{"formula": "Pt3Al", "sg": "Pm-3m", "case": "-1.5% uniaxial strain along [110]", "xc": "PET-OMat-S (machine-learned potential)", "E_strain [meV/atom]": 2.621, "uniaxial stress (tension positive) [GPa]": -3.852}